DFT results

TmZnGa in #194 by r2SCAN -> CIELAB lightness 76, a* 6, b* coordinate in CIELAB colour space 12, CIELAB chroma C* 13
La3ScMg2 in #123 by r2SCAN -> wavelength of the dip in reflectivity 510 nm, R_min at the reflectivity dip 54 %
Ag3MnCr2Se6 in #12 by r2SCAN -> Ag 4d partial density of states at the Fermi level per eV per Ag atom 0.070, Mn 3d partial density of states at the Fermi level per eV per Mn atom 0.40, Cr 3d partial density of states at the Fermi level per eV per Cr atom 0.19, Se 4p partial density of states at the Fermi level per eV per Se atom 0.31
Ba2UVO6 in #166 by r2SCAN+U -> 3d-projected electron count per V site in the occupied bands 3.1, centre of gravity of the occupied V 3d states with respect to the top of the valence band -2.44 eV, 2p-projected electron count per O site in the occupied bands 4.9, centre of gravity of the occupied O 2p states with respect to the top of the valence band -3.77 eV
CaYIr2Ga in Imm2 by r2SCAN -> modulus of rigidity 44.5 GPa, Young's modulus 118 GPa, Poisson ratio 0.33, crystal density 9.61 g/cm3, K 113 GPa, universal anisotropy index (5G_V/GR + KV/KR − 6) 0.60
Pd3Te2 in #155 by r2SCAN -> average Bader volume of Pd 19.0 Å3, average Bader volume of Te 25.3 Å3
Ag2BiGeSe4 in Pmn21 by r2SCAN+rVV10 -> 4s-projected electron count per Ge site in the occupied bands 1.4, mean energy of the filled germanium 4s states measured from the Fermi level -10.28 eV, 4p-projected electron count per Ge site in the occupied bands 2.2, 4p-projected electron count per Se site in the occupied bands 4.5, mean energy of the filled selenium 4p states measured from the Fermi level -3.82 eV
YIrSn in #62 by r2SCAN -> g(EF) 0.47 per eV per atom
Ce2Ni3Si5 in #72 by r2SCAN -> total magnetic moment per atom 0.0 μ_B/atom
AcAl(PO4)2 in C2/m by r2SCAN -> EFG tensor eigenvalue Vzz for P -1.45 ×10²¹ V/m², electric field gradient asymmetry η at the phosphorus nucleus 0.19
GaSe2 in P1 by r2SCAN+rVV10 shifted to the HSE06 gap -> computed E_onset − Eg 0.07 eV, direct optical absorption onset E_onset at 10 μm⁻¹ 2.55 eV, direct absorption coefficient at 589 nm 4.8 per μm, ideal solar cell efficiency η (thickness L = 0.5 μm, direct absorption) 27.4 %
Ba2Al2Ge3 in C2/m by r2SCAN -> interband ε2 at 3 eV 16, interband ε2 at 5 eV 7.9
Sr3Au6Sn5 in #59, recoil-free γ-ray resonance absorption by tin-119 by r2SCAN -> average Mössbauer isomer shift (IS) referenced to CaSnO3 or SnO2 2.06 mm/s
Ba2MgAgAu in #129 by r2SCAN -> average Bader volume of Ba 33.4 Å3, average Bader volume of Mg 10.8 Å3, average Bader volume of Ag 50.8 Å3, average Bader volume of Au 45.6 Å3
ZnMn3O6 in P21/c by r2SCAN+U -> EFG tensor eigenvalue Vzz for Zn 14.7 ×10²¹ V/m², electric field gradient asymmetry η at the zinc nucleus 0.86, magnitude of CQ(Zn) 43.4 MHz, highest-frequency Zn NQR line 11.8 MHz
Ti2MoSn in #63 by r2SCAN -> CIELAB lightness 78, a* -1, b* coordinate in CIELAB colour space 2, CIELAB chroma C* 2
Zr2AuZn in #38 by r2SCAN -> 4d-projected electron count per Zr site in the occupied bands 3.2, mean energy of the filled zirconium 4d states measured from the Fermi level -1.70 eV, 5d-projected electron count per Au site in the occupied bands 9.5, mean energy of the filled gold 5d states measured from the Fermi level -5.40 eV, 3d-projected electron count per Zn site in the occupied bands 9.9, mean energy of the filled zinc 3d states measured from the Fermi level -7.34 eV
Ga2GeBi in #122 by r2SCAN+rVV10 -> stiffness matrix element C11 58.7 GPa, stiffness matrix element C12 50.0 GPa, stiffness matrix element C13 50.0 GPa, stiffness matrix element C33 59.8 GPa, stiffness matrix element C44 15.1 GPa, stiffness matrix element C66 16.1 GPa
BaNi2Al2 in #129 by r2SCAN -> CIELAB lightness 80, a* 0.00, b* coordinate in CIELAB colour space 9, CIELAB chroma C* 9
CaPdGaSn in #160 by r2SCAN -> plasma energy 4.96 eV, Fermi-surface rms average of vF 7.61 ×10⁵ m/s, ρ0 × λ 16.4 ×10⁻¹⁶ Ω m², ħω_p,min 4.00 eV, maximum plasma energy ħω_p 5.38 eV, best-axis ρλ 14.3 ×10⁻¹⁶ Ω m²
Hf3Pt2CuZn3 in P-62m by r2SCAN -> average Bader volume of Hf 13.6 Å3, average Bader volume of Pt 23.9 Å3, average Bader volume of Cu 15.7 Å3, average Bader volume of Zn 15.0 Å3
ScTiAg4Al2 in P4/mmm by r2SCAN -> reflectivity for light of wavelength 450 nm 41 %, reflectivity for light of wavelength 550 nm 43 %, reflectivity for light of wavelength 633 nm 41 %, reflectivity for light of wavelength 650 nm 42 %
YPdScSe3 in #63 by r2SCAN -> average partial charge on yttrium by Bader partitioning 1.93 e, average partial charge on palladium by Bader partitioning -0.30 e, average partial charge on scandium by Bader partitioning 1.77 e, average partial charge on selenium by Bader partitioning -1.13 e
Na5Co2S4Br in #107 by r2SCAN -> splitting between the top valence band and the next same-spin band 0.00 eV
C6H3Br3O2 in #19 by r2SCAN+rVV10 -> c-axis hole mass mh,c 3.1 m_e, hole effective mass along [100] 4.6 m_e
Ti4Nb3Pd in Pmmm by r2SCAN -> max. atomic-sphere spin moment ms 0.73 μB
VFe3Ni12 in #123 by r2SCAN -> volume per atom 11 Å³/atom
Li2SrI4 in #12 by r2SCAN+rVV10 -> ΔEf -1.6 eV atom⁻¹
K2TiSb2Se6 in #12 by r2SCAN+rVV10 shifted to the HSE06 gap -> long-wavelength refractive index 3.71, optical permittivity ε_opt 13.8, RI at 589 nm 1.96, Δn (long-wavelength limit) 1.557, refractive-index anisotropy at 589 nm 1.319, direct optical absorption onset E_onset at 1 μm⁻¹ 1.04 eV
La2NiRhO6 in #12 by r2SCAN+U -> ratio of bulk modulus to shear modulus 3.61, P-wave velocity VP 5.69 km s⁻¹, transverse elastic wave velocity vt 2.56 km s⁻¹, vm 2.89 km s⁻¹, ΘD 373 K, lower limit of lattice thermal conductivity 1.1 W/mK
K2Ag2TiTe4 in #21 by r2SCAN+SOC -> energy separation of the spin-split valence bands 12 meV, linear-in-k valence-band spin-splitting parameter 0.22 eV Å, conduction-band spin splitting 0.00 meV, spin-splitting coefficient αCB 0.10 eV Å
C22H32N2NiO10 in #1 by r2SCAN+rVV10 -> incompressibility 19 GPa